Calculated properties

amorphous InGaZnO4, O atom (bonded to 1 In, 1 Ga and 1 Zn; 3.57 Å from the defect) at interstitial H (charge -1; as a hydroxyl; nearest metals Ga at 2.3 Å, Ga at 2.5 Å, Zn at 2.8 Å, In at 2.9 Å and In at 3.0 Å) | HSE06 on r2SCAN geometries (remark: such values missed their lab check; a learned potential made the glass; it may ionize in a larger cell; metals trap two of the electrons, and in HSE06 such forms are almost never as stable as charge +1; includes a lasting rearrangement of the glass) | nuclear quadrupole coupling constant C_Q of ¹⁷O 4.60 MHz